Simulation summary

hafnium niobium sulfide HfNbS<sub>4</sub>, two-dimensional crystal, -2% biaxial strain in its plane by CHGNet 0.3.0 (machine-learned potential) => energy relative to the unstrained cell 4.561 meV/atom, mean in-plane stress, positive in tension -1.149 N/m